First-principles data

MgHgTe2 in P3m1; DFT-HSE06; calculated largest gap near E_F 0.975 eV; calculated E_LUMO − E_HOMO 0.975 eV
TiAgZnIn in P4mm, No. 99, (110) surface plane, 4.2 Å thick; r2SCAN+SOC; E_vac − E_F 4.20 eV